We ran r2SCAN+U on NbZrMn2O8 (space group No. 65) and found that its heat of formation is -2.63 eV atom⁻¹.
When Np2CeTl3S6 (space group No. 12) is calculated with r2SCAN+rVV10, the heat of formation is -1.55 eV atom⁻¹.
We ran r2SCAN on TaLiK2O4 (space group No. 82) and found that its heat of formation is -2.50 eV atom⁻¹.
When C10H6N12O8 (space group No. 14) is calculated with r2SCAN+rVV10, the heat of formation is 0.05 eV atom⁻¹.
We ran r2SCAN+rVV10 on PaCs5O6 (space group No. 12) and found that its heat of formation is -2.10 eV atom⁻¹.
When Ga4RuLa (space group No. 51) is calculated with r2SCAN, the heat of formation is -0.58 eV atom⁻¹.
We ran r2SCAN on Sc3RhGaAl2Si2 (space group Amm2) and found that its heat of formation is -0.88 eV atom⁻¹.
When MoU3Cs2O12 (space group No. 166) is calculated with r2SCAN+U, the heat of formation is -2.87 eV atom⁻¹.
We ran r2SCAN+rVV10 on K2FrBr3 (space group No. 164) and found that its heat of formation is -1.96 eV atom⁻¹.
When La5CoRe3O16 (space group P-1) is calculated with r2SCAN+U, the heat of formation is -2.87 eV atom⁻¹.
When InCd2LiSe4 (space group No. 8) is calculated with r2SCAN+rVV10, the heat of formation is -0.86 eV atom⁻¹.
We ran r2SCAN on CuPd3Ca2Sb4 (space group No. 115) and found that its heat of formation is -0.67 eV atom⁻¹.
When Al11Ba3 (space group No. 71) is calculated with r2SCAN, the heat of formation is -0.15 eV atom⁻¹.
We ran r2SCAN on VMgEu2O6 (space group No. 12) and found that its heat of formation is -3.08 eV atom⁻¹.
We ran r2SCAN+rVV10 on C12H14CaN8 (space group No. 14) and found that its heat of formation is -0.16 eV atom⁻¹.
When La2V2N5 (space group C2/m) is calculated with r2SCAN, the heat of formation is -1.38 eV atom⁻¹.
We ran r2SCAN+rVV10 on ErKFr2Cl6 (space group No. 225) and found that its heat of formation is -2.54 eV atom⁻¹.
We ran r2SCAN+U on LaCeAs2O8 (space group No. 119) and found that its heat of formation is -2.68 eV atom⁻¹.
We ran r2SCAN+rVV10 on RuLa5Te4 (space group No. 87) and found that its heat of formation is -1.52 eV atom⁻¹.
When Ag3Ba2Se2S2 (space group No. 139) is calculated with r2SCAN+rVV10, the heat of formation is -1.13 eV atom⁻¹.
We ran r2SCAN on BiPd2Y (space group No. 225) and found that its heat of formation is -0.76 eV atom⁻¹.
We ran r2SCAN on Na2In2B2P4O18H2 (space group No. 14) and found that its heat of formation is -2.27 eV atom⁻¹.
We ran r2SCAN on GaAuZr4C2 (space group No. 187) and found that its heat of formation is -0.79 eV atom⁻¹.
When HfGe (space group No. 225) is calculated with r2SCAN, the heat of formation is -0.69 eV atom⁻¹.